DFT results

| Crystal | Case | Functional | Remark | ¹⁷O quadrupolar coupling constant C_Q [MHz] |
|---|---|---|---|---|
| amorphous InGaZnO4 | O atom (bonded to 2 In and 2 Zn; 3.37 Å from the defect) at an O vacancy (charge +2; the missing O was bonded to 2 In, 1 Ga and 1 Zn; nearest metals In at 2.3 Å, In at 2.3 Å, Zn at 2.5 Å, Ga at 2.9 Å and Ga at 3.2 Å) | LAK on r2SCAN geometries | such values missed their lab check; a learned potential made the glass | 3.04 |